Calculated properties

When a pair of neutral N and La atoms in vacuum (lowest electronic state found, relative to the separate atoms) is calculated with scalar-relativistic LDA (remark: not checked against measurements), the interatomic potential at 0.2 Å is 7209.4 eV, the interatomic potential at 0.25 Å is 4429.1 eV, the interatomic potential at 0.3 Å is 2915.2 eV, the interatomic potential at 0.35 Å is 2024.5 eV, the interatomic potential at 0.4 Å is 1447.4 eV and the interatomic potential at 0.45 Å is 1047.6 eV.
When a pair of neutral Br and Ir atoms in vacuum (lowest electronic state found, relative to the separate atoms) is calculated with scalar-relativistic MP2 (remark: not checked against measurements; lacks spin-orbit coupling, which matters here), the interatomic potential at 1.8 Å is 0.749 eV, the interatomic potential at 2 Å is -2.137 eV and the interatomic potential at 2.2 Å is -3.013 eV.